Computed values

The reaction N-H* + Ru(EtCp)2 → N-Ru(EtCp)* + EtCpH (Ru(EtCp)2 = bis(ethylcyclopentadienyl)ruthenium) at a full inhibitor layer of trichloro(propyl)silane (bound by Si(nPr)Cl3 + H* → SiC3H7Cl2* + HCl; 2.6 per nm²) on NH2/NH-terminated amorphous Si3N4 (4.3 NH2/nm², 4.3 NH/nm²) (10 Pa gas pressure, 1.16 nm² cell) was studied in transition-state theory on HSE06-D3(BJ)//r²SCAN+rVV10 (remark: not checked against measurements; a higher saddle may lie on the way; its edge-sharing tetrahedra may be unusually reactive; one patch of a glass that a learned potential made; the slab has a lower form; with estimated vibrations), where its log10 of the net rate per site in s⁻¹ at 150 °C, for this reaction in the absence of competing ones equals -44.4, its log10 of the net rate per site in s⁻¹ at 250 °C, for this reaction in the absence of competing ones equals -36.2 and its log10 of the net rate per site in s⁻¹ at 350 °C, for this reaction in the absence of competing ones equals -30.6. Within transition-state theory on r²SCAN+rVV10, the reaction [C5H4N]* + Mo(PhEt)2 → [C5H4N]Mo(PhEt)* + PhEt (Mo(PhEt)2 = bis(ethylbenzene)molybdenum) at a full inhibitor layer of pyridine (bound by pyridine → C5H4N* + ½ H2; 4.7 per nm²), less one molecule per cell, on bare W(110) (1.48 nm² cell, gas at 10 Pa) (remark: not checked against measurements; a spectator ligand has slipped on or left its metal; a structure isn't fully relaxed; from a constrained structure, not a true saddle; the top may be a constrained point on the way into the layer; with estimated vibrations) is found to have a log10 of the net rate per site in s⁻¹ at 150 °C, for this reaction in the absence of competing ones of -16.3, a log10 of the net rate per site in s⁻¹ at 250 °C, for this reaction in the absence of competing ones of -13.0 and a log10 of the net rate per site in s⁻¹ at 350 °C, for this reaction in the absence of competing ones of -11.4. The reaction [C5H13O2Si]* + Mo(CO)6 → [C5H13O2Si]Mo(CO)5* + CO at a full inhibitor layer of trimethoxy(propyl)silane (bound by Si(nPr)(OMe)3 → SiC5H13O2* + CH2O* + ½ H2; 2.0 per nm²) on bare (110) face of molybdenum (10 Pa gas pressure, 1.54 nm² cell) was studied in transition-state theory on optB88-vdW//r²SCAN+rVV10 (remark: not checked against measurements; from a constrained structure, not a true saddle; the top may be a constrained point on the way into the layer; with estimated vibrations), where its log10 of the net rate per site in s⁻¹ at 150 °C, for this reaction in the absence of competing ones equals -5.4, its log10 of the net rate per site in s⁻¹ at 250 °C, for this reaction in the absence of competing ones equals -5.3 and its log10 of the net rate per site in s⁻¹ at 350 °C, for this reaction in the absence of competing ones equals -4.7. The reaction O-H* + MoO2Cl2 → O-MoO2Cl* + HCl at a full inhibitor layer of trimethoxy(propyl)silane (bound by Si(nPr)(OMe)3 + H* → SiC5H13O2* + CH4O; 2.0 per nm²) on amorphous TiO2 surface bearing 4.1 OH groups per nm² (10 Pa gas pressure, 1.46 nm² cell) was studied in transition-state theory on r²SCAN+rVV10 (remark: not checked against measurements; from a constrained structure, not a true saddle; one patch of a glass that a learned potential made; the products lie above the transition state; with estimated vibrations), where its log10 of the net rate per site in s⁻¹ at 250 °C, for this reaction in the absence of competing ones equals 4.1, its log10 of the net rate per site in s⁻¹ at 400 °C, for this reaction in the absence of competing ones equals 3.8 and its log10 of the net rate per site in s⁻¹ at 550 °C, for this reaction in the absence of competing ones equals 3.2.